GdTiSbO₆ [#149] was studied in r2SCAN+U (remark: the magnetic order is undecided), where its largest atom-resolved magnetic moment equals 6.88 μB, its saturation magnetic polarisation Js equals 0.71 T and its energy change from FM to the most stable non-FM ordering equals 0.0 meV per magnetic atom. Within DFT-r2SCAN, ScMnSi [#189] is found to have a largest atom-resolved magnetic moment of 3.38 μB, a saturation magnetic polarisation Js of 0.00 T, an absolute DOS spin polarization at EF of 0.00 % and an energy change from FM to the most stable non-FM ordering of -71 meV per magnetic atom. Within DFT-r2SCAN, Fe₅Ni₄ [#139] is found to have a largest atom-resolved magnetic moment of 2.94 μB, a saturation magnetic polarisation Js of 1.94 T, an absolute DOS spin polarization at EF of 67 % and an energy change from FM to the most stable non-FM ordering of 105 meV per magnetic atom. PuPtP [P63/mmc] was studied in DFT-r2SCAN, where its largest atom-resolved magnetic moment equals 4.92 μB, its saturation magnetic polarisation Js equals 0.00 T, its absolute DOS spin polarization at EF equals 0.00 % and its energy change from FM to the most stable non-FM ordering equals -13 meV per magnetic atom. Within DFT-r2SCAN, Sc₄FeAl₃ [#229] is found to have a largest atom-resolved magnetic moment of 2.23 μB, a saturation magnetic polarisation Js of 0.04 T, an absolute DOS spin polarization at EF of 50 % and an energy change from FM to the most stable non-FM ordering of 23 meV per magnetic atom. Within r2SCAN+U, Ni₂Te₃O₈ [#15] is found to have a largest atom-resolved magnetic moment of 1.70 μB, a saturation magnetic polarisation Js of 0.00 T and an energy change from FM to the most stable non-FM ordering of -8 meV per magnetic atom. Within r2SCAN+U, LiV(HAsO₄)(AsO₄) [#7] is found to have a largest atom-resolved magnetic moment of 0.78 μB, a saturation magnetic polarisation Js of 0.08 T and an energy change from FM to the most stable non-FM ordering of 1 meV per magnetic atom. Within DFT-r2SCAN, half-Heusler GdNiSb is found to have a largest atom-resolved magnetic moment of 7.03 μB, a saturation magnetic polarisation Js of 0.00 T and an energy change from FM to the most stable non-FM ordering of -5 meV per magnetic atom.